Calculated properties

α-cristobalite SiO2(101) slab carrying 4.9 OCH3 per nm² of surface, surface C atom (bonded to 2 H and O, and to O of the adsorbate; 0.1 Å below the adsorbate-free surface's top heavy atom) beside reacted O2 (turned into HO2 (with H from the slab, on C)), surface coverage 0.61 nm⁻²
functional: r2SCAN+rVV10
remark: other products may be lower
min. C-H bond distance: 1.09 angstrom
longest C–H bond length: 1.10 angstrom
r(C-O): 1.40 angstrom
d(C–O_ads): 1.40 angstrom

an adatom of Sn on free-standing monolayer 1T-HfS2
functional: HSE06
remark: such sites, shapes and spins missed their lab check
vertical height of Sn above the outermost atomic layer of the monolayer, charge state +1: 1.68 angstrom
Bader (QTAIM) charge of the Sn atom, q = +1: 1.18 e
nearest-neighbour Sn–S distance in charge state 0: 2.62 angstrom
vertical height of Sn above the outermost atomic layer of the monolayer, charge state 0: 1.69 angstrom
Bader (QTAIM) charge of the Sn atom, q = 0: 1.13 e
nearest-neighbour Sn–S distance in charge state -1: 2.62 angstrom

amorphous In-Zn mixed oxide with a molar In-to-Zn ratio of 1:5, In atom (bonded to 6 O; 3.48 Å from the defect) at an O vacancy holding two H (charge 0; as two H on metals; the missing O was bonded to 4 Zn; nearest metals Zn at 1.7 Å, Zn at 2.0 Å, Zn at 2.1 Å, Zn at 2.6 Å and In at 3.1 Å)
functional: r2SCAN
remark: not checked against measurements; a learned potential made the glass; with the core hole its sign may differ
ΔE_B(In 1s, initial state) with respect to the pristine-film In average: -0.29 eV
In 1s binding energy shift without final-state effects, relative to the same atom in the absence of the defect: -0.02 eV

B at a subsurface interstitial site of Al-terminated NiAl(100), 1.5 B atoms/nm², lowest-energy site within 2.15 Å below the surface
functional: rev-vdW-DF2
remark: a host atom moved far off its site; metastable, as a structure with a displaced host atom lies lower
max. host atom displacement: 1.21 angstrom
deformation energy E_def of the host lattice: 1.27 eV

fluorinated (110)-oriented rutile SnO2 with a surface fluorine concentration of 9.3 atoms nm⁻², reaction Sn* + F* + C2H6(g) → Sn(C2H5)* + HF(g) at a top Sn atom (originally bonded to 5 O and 1 F), simulation cell with a 1.29 nm² cross-section parallel to the surface
functional: r2SCAN+rVV10
remark: not checked against measurements; a state may be metastable; sensitive to the slab's thickness
ligand-uptake reaction energy: 0.46 eV

zero-bias MIM junction of FE ZrO2(001) (Pca2_1) with W(110) on both sides, 8 cation planes thick, bcc W strained to fit the film, abrupt single-domain model, polarization counted from cubic fluorite, with 1 O added for each outermost cation at its top interface
functional: RPBE on r2SCAN+rVV10 geometries
remark: not checked against measurements; such voltages were far off in lab checks, mostly with the wrong sign
V_bi at D = 0 (top electron barrier minus bottom): -0.14 V

hydroxylated MgO(111), with 13.1 bridging OH per nm², recoil ejection of Mg from the surface, kick along the outward normal to the Mg atom, which has 6 Mg-O bonds to the surface and lies 2.02 Å below the highest atom, 0.91 nm² cell at 0 K
functional: r2SCAN molecular dynamics
remark: not checked against measurements
estimated residual outward kinetic energy of Mg after escape, for a recoil energy of 22.13 eV: 2.40 eV
estimated residual outward kinetic energy of Mg after escape, for a recoil energy of 24.82 eV: 6.50 eV
estimated residual outward kinetic energy of Mg after escape, for a recoil energy of 26.18 eV: 7.94 eV
estimated residual outward kinetic energy of Mg after escape, for a recoil energy of 27.62 eV: 9.46 eV

the reaction Hf(NH)Br4* → Hf(NH)Br3* + Br* on Hf/N-terminated HfN(100)
functional: harmonic transition-state theory on r2SCAN+rVV10//rev-vdW-DF2
remark: the same calculation in rev-vdW-DF2 missed its lab check on barriers
log10 of the forward rate constant in s⁻¹ at 200 °C: 7.8
log10 of the forward rate constant in s⁻¹ at 300 °C: 8.6
log10 of the forward rate constant in s⁻¹ at 400 °C: 9.2
log₁₀(k_−1/s⁻¹), reverse step, per site with θ = 1 for each reacting adsorbate, T = 300 °C: 2.0

SiMeCl3 adsorbed on bare monoclinic HfO2(-111), molecular adsorption, coverage 0.76 nm⁻²
functional: rev-vdW-DF2//r2SCAN+rVV10
remark: not checked against measurements; at best metastable, as a reacted form is lower in r2SCAN+rVV10
energy of adsorption, negative when adsorption is favorable: -1.23 eV

the aqueous reaction H2O2 + Sn(OH)3(NHSnF3) → SnF3(OOH) + Sn(OH)3(NH2), undissociated molecules at 1 mol/L in pure water, no explicit solvent
functional: PBE0-D3(BJ)/SMD//B3LYP-D4
remark: checked against only a few measurements
change in Gibbs energy on reaction at 25 °C: 25.8 kJ mol⁻¹

IrO2 (P4_2/mnm, No. 136), Au incorporated on the O sublattice, rich limits from the elemental reference phases or the onset of spontaneous vacancy formation, neglecting secondary compound phases
functional: r2SCAN
remark: not checked against measurements
heat of solution of bulk gold at the Ir-rich limit: 5.76 eV
heat of solution of bulk gold at the O-rich limit: 7.19 eV

Mo3Si (Pm-3n, No. 223), Re diffusion by exchange with a vacancy, replacing molybdenum, with a molybdenum-site vacancy as its partner
functional: optB86b-vdW on r2SCAN geometries
remark: not checked against measurements; activation energies built on it missed their lab check
barrier to long-range 3D migration: 2.90 eV
energy of the highest solute–vacancy exchange transition state above the lowest-energy solute–vacancy pair: 2.86 eV

the product complex of the gas-phase ligand exchange Ti(C2H5)Cl3 + Zn(C2H5)2 → Ti(C2H5)2Cl2 + Zn(C2H5)Cl, singlet
functional: PW6B95-D3(BJ)//ωB97X-D3(BJ)
remark: not checked against measurements
ΔH_298 with respect to the isolated reactants: -48.6 kJ mol⁻¹

tetragonal (P42/nmc) HfO2 with Sr on 3.12% of the cation sites, compensating vacancies on 1.56% of the O sites and uncompensated vacancies on 1.56% of the O sites, stress-free, one quasi-random Hf31SrO62 cell
functional: PBEsol
remark: the same calculation in r2SCAN+rVV10 missed its lab check; the tetragonal cell is distorted, and is tetragonal only on average
mean strain-clamped static permittivity, electronic plus ionic: 29.4
smallest principal value of ε_r^S (static): 22.7
median principal value of the static relative permittivity tensor, constant strain: 31.6
highest principal component of the static clamped-strain permittivity: 33.8

Al (Fm-3m, No. 225), germanium atoms randomly occupying aluminum lattice sites, 12.0 defects per 100 lattice sites
functional: LDA on PBEsol geometries
density of states at the Fermi level: 0.41 states/(eV atom)

the reaction Al(acac)(CH3)2* → Al(acac)(CH3)* + CH3* on Pt(111), acac: acetylacetonate
functional: harmonic transition-state theory on rev-vdW-DF2
remark: this method missed its lab check on barriers
log₁₀(k_−1/s⁻¹), reverse step, per site with θ = 1 for each reacting adsorbate, T = 300 °C: 0.1
log10 of the probability of reaction per surface impingement from the gas at 300 °C: 0.0